We ran HSEsol on FeCoPtNi5 (space group Pmm2) and found that its density of states within about 0.2 eV of the Fermi level is 0.330 states/eV per atom, its spin polarisation near the Fermi level is -46.67 % and its largest spin moment on one atom is 3.351 μB.
We ran r2SCAN meta-GGA on AlIn4N3Sb2 (space group Cm) and found that its theoretical band gap is 0.0 eV.
When RbKSe5 (space group Cm) is calculated with DFT (PBEsol), the lattice constant a is 10.52 Å, the lattice constant b is 8.376 Å, the lattice constant c is 5.139 Å, the density is 4.300 g/cm³, the mean distance to the nearest neighbour is 2.709 Å and the β of the conventional cell is 117.6 °.
We ran HSEsol on Fr4NaAg3S4 (space group C2/m) (at 1 GPa) and found that its theoretical band gap is 2.5 eV.